Simulation summary

CdHg2SeTe2 (space group No. 44), (100)-oriented surface, 4.5 Å film by PBEsol -> ionization energy 5.2 eV
CGe8Sn (space group No. 160) by HSE06 (remark: doubtful: it includes the strain energy of another functional's geometry) -> E_f 0.4 eV per atom
Sb3Sc2Y3 (space group No. 193) by OFR2 (remark: doubtful: it includes the strain energy of another functional's geometry) -> E_f -1.0 eV per atom
InNaSb (space group No. 1), As_Sb (8-fold site), 1 in 12 by r2SCAN -> energy of substitution -0.2 eV